| Compound | Symmetry | System | Functional | Remark | Result |
|---|---|---|---|---|---|
| Pb4Cd3Te2SSe4 | Cm | - | SevenNet-l3i5 (machine-learned potential) | - | maximum zone-centre vibrational frequency of the computational cell 206.6 1/cm |
| La2CuSi2 | C2/m, monoclinic | - | r2SCAN+SOC | - | DOS within ~0.4 eV of EF 0.577 states/eV per atom |
| (001) NdAsO4 surface | I4_1/a, tetragonal | 5.7 Å film | r2SCAN+SOC | doubtful: it includes the strain energy of another functional's geometry | surface energy γ 0.8 J m-2 |
| ordered HgAl1.5Ga0.5Se2 | Cm, monoclinic | - | GGA-PBEsol | doubtful | avg. NN distance rNN 2.685 Å |